TaSe₂ [P-6m2], O atom occupying a Se lattice site (site 3 of 4), dopant: O, 12.5%; DFT (LDA); density of states within about 0.4 eV of the Fermi level: 0.656 states/eV per atom